Crystal	Case	Functional	EA [eV]
MoTe₂	isolated sheet	GGA-PBE	3.79